First-principles data

SbMe3 adsorbed on bare Cu(111), undissociated, 1.14 molecules/nm² | vdW-DF2 | shortest Sb-Cu bond length between adsorbate and surface: 2.66 Å